Relaxed structures from a DFT study of interstitial H near the interface of HfO2 on GaAs(110)

They can include metastable forms and reference structures, such as a clean host or a free molecule. Learned potentials proposed many of the starting structures, and made any amorphous part.

A periodic cell (As48Ga48H5Hf39O78, charge +1), relaxed in HSE06:
218
Lattice="11.3358 0 0 0 12.0234 0 -0.0142 0.5917 27.5038" pbc="T T T"
Ga 8.217 2.269 0.113
As 1.221 0.152 0.304
As 6.89 4.369 0.272
Ga 2.835 2.075 0.437
As 1.347 4.108 0.426
Ga 8.673 10.39 0.488
Ga 8.481 6.161 0.634
As 7.32 8.327 0.639
Ga 2.644 10.214 0.582
As 1.266 8.129 0.717
Ga 2.581 6.098 0.95
Ga 5.844 0.21 2.201
As 9.807 2.204 2.191
Ga 0.005 0.259 2.414
As 4.285 2.135 2.42
Ga 5.651 4.18 2.411
As 4.297 10.273 2.373
Ga 11.292 4.119 2.458
Ga 5.693 8.278 2.511
As 4.334 6.233 2.559
As 9.934 6.169 2.56
As 9.937 10.286 2.56
Ga 11.224 8.239 2.714
Ga 8.508 2.184 4.31
As 1.419 0.234 4.431
As 7.068 0.199 4.352
As 1.452 4.175 4.406
As 7.068 4.171 4.418
Ga 2.856 10.263 4.411
Ga 2.905 2.18 4.453
Ga 2.842 6.207 4.53
Ga 8.459 6.178 4.514
As 7.098 8.225 4.5
Ga 8.485 10.252 4.522
As 1.455 8.231 4.554
As 9.918 2.201 6.341
Ga 5.678 0.196 6.378
Ga 0.015 4.194 6.402
As 4.244 10.23 6.432
Ga 0.01 0.21 6.462
As 4.261 2.188 6.479
Ga 5.673 4.187 6.452
As 4.274 6.203 6.509
As 9.926 6.2 6.468
Ga 0.004 8.213 6.536
Ga 5.662 8.228 6.485
As 9.937 10.222 6.495
Ga 8.505 2.199 8.36
As 1.449 4.205 8.386
As 7.107 12.202 8.368
As 1.399 0.198 8.494
Ga 2.834 2.182 8.481
As 7.082 4.196 8.454
Ga 2.856 6.207 8.517
Ga 8.499 6.204 8.467
As 1.439 8.2 8.514
As 7.088 8.221 8.477
Ga 2.825 10.23 8.452
Ga 8.534 10.206 8.511
As 9.966 2.218 10.338
Ga 5.668 12.203 10.346
Ga 0.053 4.213 10.372
Ga 5.622 4.19 10.448
As 4.234 2.167 10.49
As 4.257 6.222 10.533
As 9.923 6.187 10.457
Ga 0.044 8.156 10.533
Ga 5.64 8.25 10.463
As 4.193 10.232 10.472
As 9.989 10.173 10.515
Ga 0.01 12.222 10.547
As 7.278 12.192 12.206
Ga 8.484 2.29 12.254
As 1.518 4.18 12.334
As 7.02 4.206 12.447
Ga 8.377 6.225 12.364
As 7.015 8.239 12.467
Ga 8.564 10.126 12.505
Ga 2.729 10.22 12.494
Ga 2.902 2.142 12.588
As 1.452 8.123 12.568
As 1.36 12.243 12.639
Ga 2.964 6.153 12.656
Ga 5.671 12.108 13.927
As 10.011 2.341 14.203
Ga 11.322 4.498 14.154
As 9.672 6.248 14.409
Ga 11.183 8.202 14.418
As 4.149 10.242 14.41
Ga 5.683 4.169 14.533
Ga 5.638 8.258 14.521
As 4.341 2.067 14.568
Ga 11.125 12.233 14.618
As 9.796 10.197 14.684
As 4.283 6.194 14.765
H 8.964 2.398 15.296
O 1.14 5.037 15.453
O 6.463 11.689 15.604
H 6.591 8.478 15.745
O 7.014 4.138 15.968
O 0.413 8.024 16.319
O 0.089 0.739 16.509
Hf 4.374 11.946 16.608
Hf 8.33 5.613 16.73
Hf 1.589 6.264 16.811
O 8.671 7.887 17.214
O 9.061 3.817 17.308
Hf 10.242 9.063 17.325
Hf 7.23 11.616 17.381
O 3.089 1.209 17.468
O 5.865 1.203 17.474
O 6.542 6.309 17.452
O 2.731 10.772 17.487
Hf 10.395 2.332 17.623
Hf 6.931 2.871 17.622
O 8.543 1.308 17.694
O 2.911 4.929 17.703
O 3.258 7.504 17.651
O 5.367 10.525 17.78
O 8.969 10.647 17.802
O 5.107 3.796 17.88
Hf 4.648 5.953 18.021
O 0.281 5.575 18.073
Hf 1.309 12.223 18.052
O 1.092 2.48 18.203
Hf 3.221 3.038 18.379
Hf 3.705 9.319 18.475
O 8.737 5.951 18.742
O 0.031 10.447 18.699
Hf 7.447 7.568 18.927
O 10.831 0.957 19.121
O 10.629 7.957 19.075
O 5.297 7.761 19.258
O 7.272 11.779 19.488
Hf 10.566 5.944 19.642
Hf 9.355 11.693 19.569
O 7.158 3.224 19.664
O 10.434 3.48 19.667
O 2.145 9.101 19.874
O 7.696 9.266 19.897
O 1.948 0.695 19.98
O 4.906 5.237 20.011
O 4.351 2.152 20.056
O 2.267 3.764 20.05
O 4.219 10.353 20.226
Hf 0.73 2.424 20.414
Hf 0.154 9.179 20.383
Hf 6.295 10.479 20.642
O 7.267 6.821 20.836
O 8.952 1.252 20.943
Hf 8.79 3.392 20.906
Hf 5.54 3.459 20.977
O 0.676 6.372 21.072
O 10.115 10.617 21.107
Hf 3.51 0.589 21.227
O 9.422 5.282 21.231
Hf 5.277 6.822 21.249
O 3.302 7.071 21.467
Hf 2.286 5.161 21.566
O 5.434 12.095 21.618
O 10.039 8.035 21.707
Hf 3.118 9.165 21.741
O 5.284 8.832 21.925
O 0.187 1.272 22.065
O 0.931 3.68 22.117
O 7.241 4.324 22.118
O 1.135 8.92 22.241
O 4.118 4.263 22.284
O 7.537 10.845 22.343
O 2.926 1.831 22.616
Hf 8.207 6.253 22.568
O 3.06 11.064 22.56
O 5.955 2.301 22.711
Hf 9.688 0.865 22.816
O 9.34 2.96 22.823
Hf 9.185 9.566 22.761
Hf 0.208 7.24 23.065
O 5.899 6.499 23.183
O 1.795 5.896 23.397
O 7.725 8.271 23.397
Hf 6.283 12.251 23.4
O 10.018 6.039 23.629
Hf 0.967 2.376 23.721
O 10.021 11.132 23.807
Hf 5.775 8.627 23.941
O 7.942 1.11 24.024
Hf 4.242 3.021 23.973
Hf 7.645 3.141 23.985
O 3.5 8.849 23.962
O 10.253 8.577 24.197
O 5.54 10.586 24.308
O 4.632 0.965 24.507
O 7.861 5.289 24.458
Hf 3.423 11.436 24.531
O 10.708 1.446 24.58
O 1.695 12.432 24.674
O 2.43 3.213 24.814
O 0.205 4.212 24.906
O 4.019 5.041 24.889
O 5.956 3.522 24.989
Hf 5.892 5.607 25.139
O 0.9 7.269 25.215
Hf 2.014 5.203 25.273
O 0.884 9.889 25.318
Hf 9.83 5.077 25.386
Hf 11.258 11.701 25.413
O 5.539 7.532 25.591
Hf 2.441 8.668 25.635
O 8.834 3.362 25.785
Hf 10.676 8.568 26.103
H 4.191 7.058 26.349
O 3.36 10.384 26.287
O 3.217 6.921 26.511
O 9.713 6.774 26.568
O 9.979 10.434 26.604
H 3.875 2.633 26.778
H 6.41 8.912 26.943
As 7.021 0.718 27.497

A periodic cell (As48Ga48H5Hf39O78, net moment 1 μB), relaxed in HSE06:
218
Lattice="11.3358 0 0 0 12.0234 0 -0.0142 0.5917 27.5038" pbc="T T T"
As 7.062 0.077 -0.002
Ga 8.298 2.18 0.088
As 1.261 0.099 0.311
Ga 2.85 2.037 0.432
As 1.357 4.03 0.429
As 7.013 4.309 0.406
Ga 8.716 10.356 0.485
Ga 8.552 6.199 0.644
Ga 2.666 10.143 0.57
As 1.307 8.062 0.717
As 7.341 8.311 0.663
Ga 2.669 6.015 0.771
Ga 5.868 0.172 2.208
As 9.848 2.16 2.209
Ga 0.048 0.209 2.417
As 4.315 2.099 2.423
As 4.324 10.231 2.37
Ga 0.008 4.075 2.451
Ga 5.674 4.149 2.49
As 4.344 6.192 2.499
Ga 5.713 8.229 2.518
As 9.986 6.128 2.582
As 9.979 10.237 2.562
Ga 11.284 8.194 2.706
Ga 8.54 2.142 4.317
As 1.454 0.199 4.442
As 7.099 0.159 4.357
As 1.485 4.142 4.412
Ga 2.895 10.231 4.41
Ga 2.938 2.147 4.453
As 7.111 4.136 4.464
Ga 2.879 6.174 4.486
Ga 8.495 6.152 4.519
As 7.123 8.19 4.506
Ga 8.519 10.212 4.514
As 1.496 8.2 4.561
As 9.95 2.175 6.348
Ga 5.709 0.169 6.382
Ga 0.049 4.17 6.403
As 4.275 10.203 6.438
Ga 0.04 0.182 6.465
As 4.291 2.161 6.485
Ga 5.699 4.164 6.475
As 4.297 6.177 6.491
As 9.959 6.176 6.475
Ga 0.04 8.189 6.536
Ga 5.691 8.199 6.488
As 9.966 10.194 6.496
Ga 8.533 2.181 8.364
As 1.476 4.187 8.39
As 7.134 12.183 8.374
Ga 2.861 2.163 8.482
As 7.109 4.178 8.471
Ga 2.884 6.191 8.505
Ga 8.528 6.187 8.471
As 1.465 8.183 8.52
As 7.113 8.202 8.482
Ga 2.853 10.213 8.455
Ga 8.562 10.186 8.51
As 1.425 12.202 8.501
As 9.992 2.207 10.342
Ga 5.69 12.194 10.35
Ga 0.079 4.204 10.375
As 4.253 2.157 10.493
Ga 5.641 4.181 10.457
As 4.275 6.213 10.532
As 9.948 6.177 10.462
Ga 0.07 8.146 10.54
Ga 5.661 8.239 10.462
As 4.214 10.223 10.478
As 10.012 10.162 10.517
Ga 0.035 12.211 10.555
As 7.297 12.192 12.209
Ga 8.507 2.289 12.257
As 1.537 4.179 12.339
Ga 8.396 6.222 12.365
As 7.039 4.201 12.45
As 7.036 8.238 12.462
Ga 8.582 10.128 12.503
Ga 2.749 10.218 12.504
Ga 2.916 2.136 12.59
As 1.466 8.123 12.579
Ga 2.983 6.153 12.662
As 1.373 12.239 12.652
Ga 5.691 12.11 13.934
As 10.027 2.358 14.205
Ga 0.003 4.517 14.158
As 9.678 6.256 14.413
Ga 11.186 8.212 14.426
As 4.172 10.243 14.415
Ga 5.699 4.172 14.536
Ga 5.659 8.258 14.515
As 4.357 2.068 14.562
Ga 11.127 12.247 14.636
As 9.8 10.209 14.681
As 4.309 6.195 14.759
H 8.982 2.419 15.299
O 1.165 5.083 15.435
O 6.483 11.706 15.605
H 6.619 8.481 15.731
O 7.016 4.144 15.968
O 0.398 8.044 16.32
O 0.074 0.752 16.518
Hf 4.363 11.966 16.619
Hf 8.321 5.639 16.741
Hf 1.557 6.284 16.837
O 8.653 7.916 17.216
O 9.052 3.841 17.315
Hf 10.229 9.091 17.335
O 6.525 6.322 17.436
Hf 7.222 11.633 17.392
O 3.07 1.228 17.465
O 5.851 1.218 17.472
O 2.732 10.792 17.48
Hf 6.916 2.89 17.631
O 3.227 7.519 17.63
O 8.523 1.335 17.702
Hf 10.379 2.356 17.652
O 2.884 4.949 17.714
O 5.363 10.542 17.772
O 8.97 10.683 17.822
O 5.084 3.807 17.863
Hf 4.63 5.97 18.009
O 0.224 5.572 18.055
Hf 1.29 12.226 18.063
O 1.069 2.491 18.209
Hf 3.196 3.053 18.387
Hf 3.696 9.329 18.474
O 8.708 5.979 18.741
O 0.062 10.45 18.669
Hf 7.41 7.595 18.928
O 10.806 0.968 19.136
O 10.624 7.971 19.058
O 5.266 7.784 19.22
O 7.245 11.819 19.495
Hf 10.532 5.961 19.648
Hf 9.313 11.737 19.605
O 7.15 3.245 19.666
O 10.407 3.492 19.685
O 2.149 9.105 19.863
O 7.662 9.302 19.877
O 1.924 0.707 19.989
O 4.326 2.17 20.045
O 2.235 3.778 20.049
O 4.907 5.258 19.982
O 4.196 10.4 20.214
Hf 0.709 2.437 20.44
Hf 0.156 9.191 20.371
Hf 6.266 10.507 20.654
O 7.236 6.843 20.824
Hf 8.766 3.425 20.941
O 8.928 1.283 20.987
Hf 5.514 3.483 20.964
O 0.654 6.399 21.044
O 10.118 10.631 21.079
Hf 3.484 0.612 21.244
O 9.383 5.318 21.234
Hf 5.248 6.831 21.257
O 3.276 7.089 21.443
Hf 2.257 5.185 21.559
O 5.417 12.138 21.616
O 10.054 8.083 21.675
Hf 3.114 9.186 21.739
O 5.276 8.856 21.868
O 0.146 1.312 22.093
O 0.896 3.709 22.12
O 7.196 4.355 22.121
O 4.088 4.285 22.229
O 1.134 8.937 22.229
O 7.524 10.878 22.34
O 2.884 1.879 22.598
Hf 8.137 6.279 22.593
O 3.049 11.081 22.565
O 5.918 2.346 22.726
Hf 9.189 9.605 22.734
Hf 9.652 0.932 22.883
O 9.293 3.019 22.87
Hf 0.179 7.266 23.05
O 5.856 6.544 23.169
O 7.739 8.291 23.32
O 1.754 5.916 23.37
Hf 6.25 12.291 23.41
O 9.96 6.086 23.621
Hf 0.95 2.425 23.747
O 10.019 11.17 23.8
Hf 5.802 8.651 23.908
O 3.529 8.847 23.938
Hf 4.214 3.066 23.961
Hf 7.561 3.21 24.015
O 7.895 1.164 24.057
O 10.239 8.625 24.178
O 5.528 10.617 24.291
O 4.587 0.969 24.492
O 7.791 5.328 24.495
O 10.714 1.466 24.622
Hf 3.418 11.396 24.553
O 3.986 5.064 24.724
O 1.712 12.445 24.671
O 2.417 3.229 24.848
O 0.172 4.251 24.894
O 5.897 3.545 25.052
O 0.865 7.299 25.156
Hf 2.028 5.268 25.268
Hf 5.781 5.684 25.271
O 0.945 9.886 25.334
Hf 9.799 5.102 25.367
Hf 11.299 11.685 25.396
O 5.739 7.649 25.566
Hf 2.534 8.558 25.652
O 8.812 3.38 25.796
Hf 10.731 8.584 26.073
O 3.41 10.324 26.305
O 3.093 6.79 26.387
O 9.734 6.792 26.57
O 10.012 10.438 26.603
H 3.902 2.581 26.791
H 6.444 8.818 26.96
H 5.3 5.398 27.179

A periodic cell (As48Ga48H5Hf39O78, charge -1), relaxed in HSE06:
218
Lattice="11.3358 0 0 0 12.0234 0 -0.0142 0.5917 27.5038" pbc="T T T"
As 7.038 0.103 0.003
Ga 8.18 2.279 0.094
As 1.257 0.066 0.318
As 6.899 4.409 0.291
Ga 8.688 10.34 0.429
Ga 2.804 2.021 0.469
As 1.221 3.935 0.49
Ga 8.549 6.174 0.583
As 7.291 8.288 0.61
Ga 2.67 10.109 0.566
As 1.31 8.05 0.743
Ga 2.497 5.92 0.926
Ga 5.843 0.165 2.206
As 9.758 2.135 2.222
Ga 11.323 0.199 2.395
As 4.303 2.104 2.43
Ga 5.659 4.17 2.42
As 4.302 10.228 2.385
Ga 11.247 4.032 2.509
As 4.285 6.174 2.534
Ga 5.668 8.212 2.491
As 9.926 10.215 2.539
As 9.942 6.129 2.565
Ga 11.254 8.186 2.696
Ga 8.49 2.125 4.33
As 7.058 0.141 4.369
As 1.414 0.195 4.425
Ga 2.907 2.144 4.448
As 1.445 4.134 4.432
As 7.072 4.13 4.435
Ga 2.859 10.225 4.408
Ga 8.463 6.14 4.502
Ga 2.842 6.17 4.519
As 7.085 8.173 4.487
Ga 8.483 10.197 4.502
As 1.456 8.196 4.568
Ga 5.675 0.156 6.387
As 9.918 2.166 6.355
Ga 0.019 4.16 6.419
As 4.239 10.194 6.442
Ga 0.015 0.176 6.457
As 4.263 2.153 6.485
Ga 5.676 4.155 6.456
As 4.271 6.169 6.509
As 9.929 6.168 6.47
Ga 0.01 8.181 6.54
Ga 5.663 8.192 6.477
As 9.936 10.186 6.488
Ga 8.512 2.173 8.37
As 1.454 4.18 8.403
As 7.11 12.176 8.376
Ga 2.841 2.156 8.485
As 7.087 4.17 8.464
Ga 2.864 6.183 8.517
Ga 8.507 6.179 8.468
As 1.441 8.175 8.525
As 7.092 8.197 8.473
Ga 2.829 10.204 8.46
Ga 8.542 10.181 8.506
As 1.402 12.196 8.5
As 9.976 2.202 10.347
Ga 0.063 4.197 10.389
Ga 5.674 12.187 10.354
As 4.238 2.152 10.496
Ga 5.63 4.174 10.458
As 4.264 6.207 10.535
As 9.931 6.171 10.463
Ga 0.056 8.141 10.547
Ga 5.65 8.235 10.461
As 4.198 10.216 10.48
As 9.997 10.157 10.516
Ga 0.022 12.206 10.56
As 7.292 12.187 12.205
Ga 8.498 2.285 12.265
As 1.526 4.174 12.351
Ga 8.388 6.216 12.372
As 7.027 4.197 12.457
As 7.028 8.233 12.461
Ga 8.578 10.123 12.51
Ga 2.746 10.217 12.513
Ga 2.911 2.132 12.598
As 1.462 8.12 12.581
Ga 2.977 6.147 12.661
As 1.364 12.237 12.659
Ga 5.704 12.111 13.944
As 10.016 2.353 14.211
Ga -0.003 4.51 14.177
As 9.675 6.253 14.418
Ga 11.192 8.202 14.435
As 4.179 10.246 14.417
Ga 5.649 8.248 14.515
As 4.362 2.065 14.564
Ga 5.698 4.174 14.558
As 9.807 10.204 14.682
Ga 11.128 12.25 14.658
As 4.29 6.193 14.758
H 8.973 2.416 15.305
O 1.157 5.069 15.458
O 6.517 11.719 15.601
H 6.621 8.456 15.722
O 7.021 4.149 15.98
O 0.415 8.031 16.315
O 0.096 0.758 16.523
Hf 4.376 11.966 16.625
Hf 8.332 5.643 16.761
Hf 1.584 6.274 16.851
O 8.666 7.914 17.227
O 9.06 3.835 17.317
Hf 10.248 9.093 17.336
Hf 7.227 11.622 17.404
O 3.093 1.236 17.467
O 5.87 1.218 17.477
O 6.539 6.32 17.465
O 2.77 10.8 17.497
Hf 10.402 2.365 17.688
Hf 6.935 2.889 17.652
O 2.909 4.941 17.727
O 3.262 7.509 17.653
O 5.388 10.533 17.736
O 8.546 1.328 17.753
O 8.977 10.673 17.835
O 5.108 3.817 17.881
O 0.258 5.57 18.08
Hf 4.651 5.962 18.06
Hf 1.314 12.225 18.073
O 1.091 2.494 18.217
Hf 3.224 3.046 18.412
Hf 3.739 9.326 18.496
O 0.106 10.443 18.625
O 8.744 5.979 18.75
Hf 7.437 7.588 18.96
O 10.662 7.974 19.041
O 10.839 0.95 19.148
O 5.297 7.776 19.262
O 7.238 11.79 19.508
Hf 9.313 11.755 19.612
O 7.167 3.255 19.677
O 10.424 3.467 19.677
Hf 10.571 5.985 19.67
O 2.189 9.131 19.856
O 7.705 9.28 19.931
O 1.974 0.724 19.989
O 4.894 5.267 20.027
O 4.387 2.189 20.052
O 2.269 3.76 20.073
O 4.299 10.331 20.228
Hf 0.2 9.201 20.352
Hf 0.73 2.428 20.459
Hf 6.329 10.493 20.739
O 7.251 6.793 20.825
Hf 8.789 3.417 20.948
O 8.933 1.282 20.986
Hf 5.546 3.504 21.013
O 0.719 6.395 21.038
O 10.155 10.628 21.048
O 9.432 5.303 21.241
Hf 3.52 0.674 21.273
Hf 5.274 6.854 21.299
O 3.308 7.109 21.502
Hf 2.291 5.172 21.584
O 10.114 8.059 21.643
O 5.432 12.11 21.677
Hf 3.146 9.228 21.77
O 5.322 8.848 21.99
O 0.134 1.309 22.093
O 0.888 3.713 22.114
O 7.223 4.342 22.112
O 1.15 8.956 22.194
O 4.123 4.301 22.283
O 7.608 10.932 22.371
O 3.013 11.152 22.497
O 2.877 1.943 22.588
Hf 8.207 6.285 22.599
Hf 9.252 9.588 22.71
O 5.91 2.344 22.768
Hf 9.635 0.91 22.904
O 9.297 3.005 22.878
Hf 0.257 7.277 23.052
O 5.91 6.519 23.211
O 7.791 8.296 23.188
O 1.776 5.866 23.39
Hf 6.24 12.269 23.484
O 10.025 6.109 23.628
Hf 0.937 2.419 23.75
O 10.06 11.157 23.797
O 3.38 9.104 23.896
Hf 4.211 3.061 24.008
Hf 7.569 3.213 24.022
Hf 5.876 8.605 24.022
O 7.893 1.165 24.093
O 10.321 8.626 24.156
O 7.855 5.296 24.449
O 5.601 10.565 24.358
O 4.536 0.904 24.477
Hf 3.345 11.28 24.544
O 10.712 1.454 24.622
O 1.714 12.439 24.643
O 3.969 5.054 24.801
O 2.405 3.192 24.875
O 0.156 4.223 24.898
O 5.907 3.649 25.035
O 1.007 7.332 25.133
Hf 5.788 5.783 25.212
Hf 2.004 5.221 25.316
H 6.984 7.45 25.254
Hf 9.799 5.108 25.369
O 4.773 7.648 25.413
O 1.037 9.921 25.397
Hf -0.011 11.66 25.397
Hf 2.818 8.399 25.71
O 8.798 3.387 25.818
Hf 10.87 8.596 26.05
O 3.472 10.266 26.361
O 2.94 6.562 26.601
O 9.81 6.796 26.565
O 10.02 10.406 26.592
H 3.861 2.635 26.826
H 6.362 8.819 26.921
